Simulation summary

Task: estimate the LDA result for a rutile TiO$_{2}$ supercell (8 formula units) with 1 Ge substituting for Ti ((110) film clamped to the lattice of MoO2, space group Cm, the ideal rutile cell's axes a ≤ b, single domain at 0 K and fixed strain) (remark: the same calculation in r2SCAN+rVV10 missed its lab check; for one orientation of the dopants; the cell is polar, so this may be a frozen ferroelectric's response; undoped rutile TiO2 comes out much too soft).
Answer: smallest principal value of the zero-frequency dielectric tensor 38.3, intermediate principal static dielectric constant 54.7 and largest eigenvalue of the static dielectric tensor 76.3

Task: estimate the r2SCAN+rVV10 with PBEsol's Born charges and ε∞ result for the anatase polymorph of TiO$_{2}$ with 1 O-site vacancy and substitution of 2 Ti by Lu per 16 formula units (lowest arrangement found, stress-free, space group P1, the ideal anatase cell's axes a ≤ b, single domain at 0 K and fixed strain) (remark: this method missed its lab check; a very soft mode makes the permittivity uncertain along one axis; functionals disagree on whether it's polar; the cell is polar, so this may be a frozen ferroelectric's response).
Answer: smallest principal value of the zero-frequency dielectric tensor 22.9, intermediate principal static dielectric constant 59.5 and largest eigenvalue of the static dielectric tensor 118

Task: estimate the LDA result for vacancy-containing SrTiO$_{3}$ perovskite (1 Sr-site and 1 O-site vacancy in 8 formula units) (lowest arrangement found, stress-free, space group Amm2, pseudocubic axes a ≤ b ≤ c, single domain at 0 K and fixed strain) (remark: the same calculation in r2SCAN+rVV10 missed its lab check; functionals disagree on whether it's polar; the cell is polar, so this may be a frozen ferroelectric's response; omits the quantum motion that keeps real SrTiO3 non-polar).
Answer: smallest principal value of the zero-frequency dielectric tensor 77.1, intermediate principal static dielectric constant 92.6 and largest eigenvalue of the static dielectric tensor 311

Task: estimate the LDA result for rutile TiO2 with 2 Sc for Ti and 1 O vacancy in 8 formula units (lowest arrangement found, (101) film clamped to the lattice of MoO2, space group P1, the ideal rutile cell's axes, single domain at 0 K and fixed strain) (remark: the same calculation in r2SCAN+rVV10 missed its lab check; undoped rutile TiO2 comes out much too soft).
Answer: smallest principal value of the zero-frequency dielectric tensor 18.0, intermediate principal static dielectric constant 38.0 and largest eigenvalue of the static dielectric tensor 70.4

Q: What does PBEsol give for the Ruddlesden-Popper phase Ca$_{4}$Ti$_{3}$O$_{10}$ (stress-free, space group P21/c, the ideal Ruddlesden-Popper cell's axes a ≤ b, single domain at 0 K and fixed strain) (remark: the same calculation in r2SCAN+rVV10 missed its lab check; the Ruddlesden-Popper cell can't hold tilts that may lower it)?
A: The smallest principal value of the zero-frequency dielectric tensor is 34.6, the intermediate principal static dielectric constant is 183 and the largest eigenvalue of the static dielectric tensor is 263.

Q: What does LDA give for Gd-doped rutile TiO$_{2}$ with 2 Gd replacing Ti and 1 O vacancy per 8 formula units (lowest arrangement found, stress-free, space group C2, the ideal rutile cell's axes a ≤ b, single domain at 0 K and fixed strain) (remark: the same calculation in r2SCAN+rVV10 missed its lab check; undoped rutile TiO2 comes out much too soft)?
A: The smallest principal value of the zero-frequency dielectric tensor is 14.1, the intermediate principal static dielectric constant is 38.8 and the largest eigenvalue of the static dielectric tensor is 50.0.

Task: estimate the LDA result for a rutile TiO$_{2}$ supercell (8 formula units) with 1 Al and 1 Ta substituting for Ti atoms (lowest arrangement found, (001) film at 0% biaxial strain, space group Cm, the ideal rutile cell's axes a ≤ b, single domain at 0 K and fixed strain) (remark: the same calculation in r2SCAN+rVV10 missed its lab check; the cell is polar, so this may be a frozen ferroelectric's response; undoped rutile TiO2 comes out much too soft).
Answer: smallest principal value of the zero-frequency dielectric tensor 81.4, intermediate principal static dielectric constant 92.0 and largest eigenvalue of the static dielectric tensor 142

Q: What does PBEsol give for Al-doped rutile TiO$_{2}$ with 2 Al replacing Ti and 1 O vacancy per 16 formula units (lowest arrangement found, (101) film at 0% biaxial strain, space group Cm, the ideal rutile cell's axes, single domain at 0 K and fixed strain) (remark: the same calculation in r2SCAN+rVV10 missed its lab check; functionals give different space groups; for one orientation of the dopants; the cell is polar, so this may be a frozen ferroelectric's response; undoped rutile TiO2 comes out much too soft)?
A: The smallest principal value of the zero-frequency dielectric tensor is 71.2, the intermediate principal static dielectric constant is 153 and the largest eigenvalue of the static dielectric tensor is 290.

Q: What does PBEsol give for layered perovskite Sr$_{3}$Ti$_{2}$O$_{7}$ (Ruddlesden-Popper type) with Zr occupying 2 of the Ti sites in every 2 formula units (lowest arrangement found, stress-free, space group P21, the ideal Ruddlesden-Popper cell's axes a ≤ b, single domain at 0 K and fixed strain) (remark: the same calculation in r2SCAN+rVV10 missed its lab check; a very soft mode makes the permittivity uncertain along one axis; functionals disagree on whether it's polar)?
A: The smallest principal value of the zero-frequency dielectric tensor is 23.8, the intermediate principal static dielectric constant is 43.8 and the largest eigenvalue of the static dielectric tensor is 105.

Q: What does PBEsol give for a perovskite-type SrTiO$_{3}$/LaScO$_{3}$ superlattice with (111) interfaces (2 and 2 cation planes in turn, stress-free, space group P1, pseudocubic axes a ≤ b ≤ c, single domain at 0 K and fixed strain) (remark: the same calculation in r2SCAN+rVV10 missed its lab check; the cell is polar, so this may be a frozen ferroelectric's response; omits the quantum motion that keeps real SrTiO3 non-polar)?
A: The smallest principal value of the zero-frequency dielectric tensor is 47.9, the intermediate principal static dielectric constant is 53.0 and the largest eigenvalue of the static dielectric tensor is 55.2.

Task: estimate the LDA result for (La, Al) co-doped Ruddlesden-Popper Sr$_{3}$Ti$_{2}$O$_{7}$ (2 La on Sr sites and 2 Al on Ti sites per 2 formula units) (lowest arrangement found, stress-free, space group Cmcm, the ideal Ruddlesden-Popper cell's axes a ≤ b, single domain at 0 K and fixed strain) (remark: the same calculation in r2SCAN+rVV10 missed its lab check).
Answer: smallest principal value of the zero-frequency dielectric tensor 18.8, intermediate principal static dielectric constant 31.4 and largest eigenvalue of the static dielectric tensor 32.1

Q: What does LDA give for layered perovskite Sr$_{3}$Ti$_{2}$O$_{7}$ (Ruddlesden-Popper type) with Hf occupying 1 of the Ti sites in every 2 formula units (stress-free, space group C2, the ideal Ruddlesden-Popper cell's axes a ≤ b, single domain at 0 K and fixed strain) (remark: the same calculation in r2SCAN+rVV10 missed its lab check; the cell is polar, so this may be a frozen ferroelectric's response; its symmetry isn't settled)?
A: The smallest principal value of the zero-frequency dielectric tensor is 25.2, the intermediate principal static dielectric constant is 118 and the largest eigenvalue of the static dielectric tensor is 123.

Task: estimate the PBEsol result for perovskite LaScO3 (stress-free, space group Pnma, pseudocubic axes a ≤ b ≤ c, single domain at 0 K and fixed strain).
Answer: smallest principal value of the zero-frequency dielectric tensor 29.6, intermediate principal static dielectric constant 32.4 and largest eigenvalue of the static dielectric tensor 32.5

Q: What does LDA give for perovskite BaTiO$_{3}$ with 1 Ti replaced by Al and 1 O by F in a supercell of 8 formula units (lowest arrangement found, stress-free, space group Cm, pseudocubic axes a ≤ b ≤ c, single domain at 0 K and fixed strain) (remark: the same calculation in r2SCAN+rVV10 missed its lab check; a very soft mode makes the permittivity uncertain along one axis; functionals disagree over twofold along one direction; the cell is polar, so this may be a frozen ferroelectric's response)?
A: The smallest principal value of the zero-frequency dielectric tensor is 37.5, the intermediate principal static dielectric constant is 710 and the largest eigenvalue of the static dielectric tensor is 1420.

Task: estimate the LDA result for a rutile (110) TiO$_{2}$/ZrO$_{2}$ SL (2 and 2 cation planes in turn, stress-free, space group P-1, the ideal rutile cell's axes a ≤ b, single domain at 0 K and fixed strain) (remark: the same calculation in r2SCAN+rVV10 missed its lab check; undoped rutile TiO2 comes out much too soft).
Answer: smallest principal value of the zero-frequency dielectric tensor 26.8, intermediate principal static dielectric constant 51.6 and largest eigenvalue of the static dielectric tensor 82.0

Q: What does PBEsol give for anatase TiO2 with 1 La for Ti and 1 interstitial H in 8 formula units (lowest arrangement found, stress-free, space group P1, the ideal anatase cell's axes a ≤ b, single domain at 0 K and fixed strain) (remark: the same calculation in r2SCAN+rVV10 missed its lab check; the cell is polar, so this may be a frozen ferroelectric's response)?
A: The smallest principal value of the zero-frequency dielectric tensor is 27.6, the intermediate principal static dielectric constant is 37.5 and the largest eigenvalue of the static dielectric tensor is 68.0.

Q: What does PBEsol give for rutile TiO2 with 1 Hf for Ti in 8 formula units ((101) film clamped to the lattice of IrO2, space group P-1, the ideal rutile cell's axes, single domain at 0 K and fixed strain) (remark: the same calculation in r2SCAN+rVV10 missed its lab check; a very soft mode makes the permittivity uncertain normal to the film; for one orientation of the dopants; undoped rutile TiO2 comes out much too soft)?
A: The smallest principal value of the zero-frequency dielectric tensor is 118, the intermediate principal static dielectric constant is 146 and the largest eigenvalue of the static dielectric tensor is 467.

Task: estimate the PBEsol result for TiO$_{2}$ in the rutile structure ((101) film clamped to the lattice of IrO2, space group P21/c, the ideal rutile cell's axes, single domain at 0 K and fixed strain) (remark: the same calculation in r2SCAN+rVV10 missed its lab check; functionals disagree over twofold along one direction; undoped rutile TiO2 comes out much too soft).
Answer: smallest principal value of the zero-frequency dielectric tensor 207, intermediate principal static dielectric constant 366 and largest eigenvalue of the static dielectric tensor 690

Q: What does r2SCAN+rVV10 with PBEsol's Born charges and ε∞ give for a rutile TiO$_{2}$ supercell (8 formula units) with 3 Te substituting for Ti (one quasi-random cell, stress-free, space group C2, the ideal rutile cell's axes a ≤ b, single domain at 0 K and fixed strain) (remark: this method missed its lab check; the cell is polar, so this may be a frozen ferroelectric's response; undoped rutile TiO2 comes out much too soft)?
A: The smallest principal value of the zero-frequency dielectric tensor is 13.5, the intermediate principal static dielectric constant is 84.1 and the largest eigenvalue of the static dielectric tensor is 92.5.

Q: What does LDA give for a perovskite-type SrTiO$_{3}$/CaTiO$_{3}$ superlattice with (111) interfaces (2 and 2 cation planes in turn, stress-free, space group P-1, pseudocubic axes a ≤ b ≤ c, single domain at 0 K and fixed strain) (remark: the same calculation in r2SCAN+rVV10 missed its lab check; functionals disagree over twofold along one direction; functionals disagree on whether it's polar; omits the quantum motion that keeps real SrTiO3 non-polar)?
A: The smallest principal value of the zero-frequency dielectric tensor is 244, the intermediate principal static dielectric constant is 271 and the largest eigenvalue of the static dielectric tensor is 338.

Task: estimate the LDA result for rocksalt MgO with 5 Mg replaced by Be in a supercell of 16 formula units (lowest arrangement found, stress-free, space group P1, pseudocubic axes a ≤ b ≤ c, single domain at 0 K and fixed strain) (remark: the same calculation in r2SCAN+rVV10 missed its lab check; the rock-salt cell is probably only metastable; r2SCAN+rVV10 misses the rise in permittivity seen in real (Be,Mg)O films).
Answer: smallest principal value of the zero-frequency dielectric tensor 8.34, intermediate principal static dielectric constant 8.58 and largest eigenvalue of the static dielectric tensor 12.3

Q: What does PBEsol give for TiO$_{2}$ in the rutile structure ((110) film at +0.5% biaxial strain, space group Ima2, the ideal rutile cell's axes a ≤ b, single domain at 0 K and fixed strain) (remark: the same calculation in r2SCAN+rVV10 missed its lab check; undoped rutile TiO2 comes out much too soft)?
A: The smallest principal value of the zero-frequency dielectric tensor is 219, the intermediate principal static dielectric constant is 288 and the largest eigenvalue of the static dielectric tensor is 1120.

Q: What does r2SCAN+rVV10 with PBEsol's Born charges and ε∞ give for rock-salt MgO with 3 Be for Mg in 16 formula units (lowest arrangement found, stress-free, space group Cm, pseudocubic axes a ≤ b ≤ c, single domain at 0 K and fixed strain) (remark: this method missed its lab check; r2SCAN+rVV10 misses the rise in permittivity seen in real (Be,Mg)O films)?
A: The smallest principal value of the zero-frequency dielectric tensor is 8.78, the intermediate principal static dielectric constant is 9.08 and the largest eigenvalue of the static dielectric tensor is 9.54.

Q: What does PBEsol give for a (110) superlattice of perovskite SrTiO3 and CaZrO3 (1 and 1 cation planes in turn, stress-free, space group Ccc2, pseudocubic axes a ≤ b, single domain at 0 K and fixed strain) (remark: the same calculation in r2SCAN+rVV10 missed its lab check; the cell is polar, so this may be a frozen ferroelectric's response; omits the quantum motion that keeps real SrTiO3 non-polar)?
A: The smallest principal value of the zero-frequency dielectric tensor is 24.7, the intermediate principal static dielectric constant is 48.4 and the largest eigenvalue of the static dielectric tensor is 54.7.

Task: estimate the PBEsol result for perovskite BaTiO$_{3}$ with 1 Ti replaced by Y and 1 O by F in a supercell of 8 formula units (lowest arrangement found, stress-free, space group P1, pseudocubic axes a ≤ b ≤ c, single domain at 0 K and fixed strain) (remark: the same calculation in r2SCAN+rVV10 missed its lab check; the cell is polar, so this may be a frozen ferroelectric's response).
Answer: smallest principal value of the zero-frequency dielectric tensor 30.6, intermediate principal static dielectric constant 32.0 and largest eigenvalue of the static dielectric tensor 40.4

Task: estimate the r2SCAN+rVV10 with PBEsol's Born charges and ε∞ result for a rutile (110) TiO$_{2}$/HfO$_{2}$ SL (1 and 1 cation planes in turn, stress-free, space group Pm, the ideal rutile cell's axes a ≤ b, single domain at 0 K and fixed strain) (remark: this method missed its lab check; the cell is polar, so this may be a frozen ferroelectric's response; undoped rutile TiO2 comes out much too soft).
Answer: smallest principal value of the zero-frequency dielectric tensor 27.0, intermediate principal static dielectric constant 42.1 and largest eigenvalue of the static dielectric tensor 123

Q: What does r2SCAN+rVV10 with PBEsol's Born charges and ε∞ give for a rutile (110) TiO$_{2}$/ZrO$_{2}$ SL (1 and 3 cation planes in turn, stress-free, space group Pm, the ideal rutile cell's axes a ≤ b, single domain at 0 K and fixed strain) (remark: this method missed its lab check; the cell is polar, so this may be a frozen ferroelectric's response; undoped rutile TiO2 comes out much too soft)?
A: The smallest principal value of the zero-frequency dielectric tensor is 32.1, the intermediate principal static dielectric constant is 35.3 and the largest eigenvalue of the static dielectric tensor is 39.4.

Task: estimate the r2SCAN+rVV10 with PBEsol's Born charges and ε∞ result for a rutile (100) TiO$_{2}$/GeO$_{2}$ SL (7 and 1 cation planes in turn, stress-free, space group P2/m, the ideal rutile cell's axes, single domain at 0 K and fixed strain) (remark: this method missed its lab check; undoped rutile TiO2 comes out much too soft).
Answer: smallest principal value of the zero-frequency dielectric tensor 77.3, intermediate principal static dielectric constant 122 and largest eigenvalue of the static dielectric tensor 282

Task: estimate the LDA result for Ca-alloyed SrTiO$_{3}$ perovskite with 4 Ca on the Sr sublattice per 8 formula units (one quasi-random cell, (001) film at +1% biaxial strain, space group Pm, pseudocubic axes a ≤ b, single domain at 0 K and fixed strain) (remark: the same calculation in r2SCAN+rVV10 missed its lab check; the perovskite cell's tilts and polarity may come from its cation order; for one orientation of the dopants; the cell is polar, so this may be a frozen ferroelectric's response; omits the quantum motion that keeps real SrTiO3 non-polar).
Answer: smallest principal value of the zero-frequency dielectric tensor 38.1, intermediate principal static dielectric constant 83.4 and largest eigenvalue of the static dielectric tensor 172

Q: What does PBEsol give for Hf-alloyed BaTiO$_{3}$ perovskite with 5 Hf on the Ti sublattice per 8 formula units (one quasi-random cell, stress-free, space group Amm2, pseudocubic axes a ≤ b ≤ c, single domain at 0 K and fixed strain) (remark: the same calculation in r2SCAN+rVV10 missed its lab check; the cell is polar, so this may be a frozen ferroelectric's response; its symmetry isn't settled)?
A: The smallest principal value of the zero-frequency dielectric tensor is 52.8, the intermediate principal static dielectric constant is 58.7 and the largest eigenvalue of the static dielectric tensor is 76.4.

Q: What does PBEsol give for perovskite-phase BaZrO$_{3}$ ((001) film at +3% biaxial strain, space group Ima2, pseudocubic axes a ≤ b, single domain at 0 K and fixed strain) (remark: not checked against measurements; functionals disagree on how polar it is; the cell is polar, so this may be a frozen ferroelectric's response)?
A: The smallest principal value of the zero-frequency dielectric tensor is 40.6, the intermediate principal static dielectric constant is 169 and the largest eigenvalue of the static dielectric tensor is 181.

Q: What does PBEsol give for perovskite-phase CaHfO$_{3}$ ((111) film at 0% biaxial strain, space group P21/c, pseudocubic axes a ≤ b ≤ c, single domain at 0 K and fixed strain) (remark: not checked against measurements)?
A: The smallest principal value of the zero-frequency dielectric tensor is 26.5, the intermediate principal static dielectric constant is 28.5 and the largest eigenvalue of the static dielectric tensor is 43.1.